Compound, Symmetry, Functional, Valence-band hole effective mass within the ab plane [mₑ], Hole effective mass along the c axis [mₑ]
RbKB₂Br₈, No. 148, r²SCAN+rVV10, 5.9, 3.5